| crystal | space group | case | method | remark | magnetic moment [μB/atom] |
|---|---|---|---|---|---|
| Co4NiCu2 intermetallic | R3m | (11-20)-oriented surface, 4.9 Å thick | GGA-PBEsol | - | 1.09 |
| MnPtCuAl intermetallic | F-43m | (110)-oriented surface, 8.5 Å thick | HSE | - | 1.13 |
| Sr2CuCrO3S(100) | P4/nmm | 5.8 Å thick | r²SCAN | - | 0.38 |
| FeIr2 intermetallic | P-3m1 | (11-20)-oriented surface, 5.3 Å thick | r²SCAN | - | 1.19 |
| Ni5Cu4 | I4/mmm | (001) surface, 3.5 Å film | GGA-PBEsol | doubtful | 0.33 |
| Sc2Co3Ga intermetallic | P63/mmc | - | DFT-LDA | - | 0.34 |
| TaV4S8 (tantalum vanadium sulfide) | C2/m | - | AM05 | - | 0.35 |
| MnCoGe | Pnma | (010) surface, 7.4 Å film | r²SCAN+rVV10 | - | 1.58 |
| IrCo3Ni2 | P3m1 | (11-20) surface, 7.7 Å film | r²SCAN | - | 1.30 |
| CoPd3Zr2Si4 | C222 | - | LDA+SOC | - | 0.08 |
| TiPdIn intermetallic | P-62m | - | vdW-DF | doubtful | 0.08 |
| Ru3Co2Ni2 intermetallic | R-3m | (10-11)-oriented surface, 8.9 Å thick | r²SCAN | - | 1.13 |
| FeAu5 intermetallic | C2/m | - | r²SCAN | - | 0.54 |
| Ba2LaRhO6 (barium lanthanum rhodium oxide) | Fm-3m | (110)-oriented surface, 6.0 Å thick | HSE | - | 0.20 |
| CoPbO6At | P312 | (11-20) surface, 7.8 Å film | SOGGA | - | 0.15 |
| Cs2NiCl5 (cesium nickel chloride) | I4mm | - | DD-r²SCANH | - | 0.12 |
| Co2Ni3Cu2 intermetallic | Cm | - | GGA-PBEsol | - | 0.70 |
| Fe6CoPt2Ni intermetallic | P4mm | - | HSEsol | - | 2.23 |
| FeCo4 intermetallic | P-3m1 | (0001)-oriented surface, 20.2 Å thick | r²SCAN | - | 1.99 |
| Co2NiAg intermetallic | P4mm | - | GAM | - | 1.03 |
| VWRu intermetallic | - | (100) film, ~8 Å thick, outermost Ru replaced by Fe | DFT-LDA | - | 0.30 |
| Gd2B3C2(010) | Cmmm | 6.8 Å thick | GGA-PBEsol | - | 2.02 |
| W4Mn intermetallic | I4/m | (100)-oriented surface, 10.3 Å thick | r²SCAN+rVV10 | - | 0.57 |
| MoInO4 (molybdenum indium oxide) | Cmmm | (010)-oriented surface, 13.6 Å thick | rVV10 | - | 0.14 |
| Fe3Pt2Ni5 intermetallic | P4/mmm | - | GGA-PBEsol | - | 1.15 |
| ZrCo2P2 | - | (100) film, about 7 Å thick (on the ordered crystal's own axes), with Mn for the outermost Co | r²SCAN | - | 0.73 |
| CoNi3Cu2 | P4mm | (110) surface, 3.5 Å film | r²SCAN | - | 0.73 |
| Fe2CoPdNi2 intermetallic | C2/m | (100)-oriented surface, 11.3 Å thick | GGA-PBEsol | - | 1.49 |
| Pd3Ni intermetallic | P63/mmc | (0001)-oriented surface, 4.4 Å thick | GGA-PBEsol | - | 0.51 |
| Y2Co3Rh intermetallic | R-3m | - | DFT-LDA | not the ground state | 0.00 |
| Fe2Rh2Pt5 intermetallic | Fmmm | - | GGA-PBEsol | - | 0.89 |
| Ir2BiO6 (iridium bismuth oxide) | P-31m | - | DFT-LDA | not the ground state | 0.21 |